DFT results

reaction TiCp2* → Ti(cyclo[CCHCHCHCH])(Cp)* + H* on Si/Ti-terminated C54-TiSi2(131) (axes a < b < c) by rev-vdW-DF2 (remark: this method missed its lab check; an adsorbate's ring lies on the surface, and has nearly left its metal) => forward barrier Ea,fwd, referenced to the adsorbed reactant 0.88 eV